First-principles data

Compound, Symmetry, Method, Remark, Energy relative to the R-3m structure [meV/atom]
ordered Mg0.75Zn0.25O, Pm-3m, r²SCAN, doubtful: it includes the strain energy of another functional's geometry, -2.55